substitutional S on the O site near the interface of amorphous HfO$_{2}$ on monolayer MoS$_{2}$, 5.5 Å deep in the a-HfO$_{2}$ layer measured from interface 2, bonded to 3 Hf / HSE06+D3(BJ) (remark: one site in one model; a metastable level; this method missed its lab check; includes rebonding) / vertical level above valence band of monolayer MoS2 (charge 0 to +1) 0.07 eV / relaxation energy after the vertical transition (charge 0 to +1) 1.08 eV / mass-weighted displacement ΔQ between the charge states (+1/0) 6.3 amu^½ Å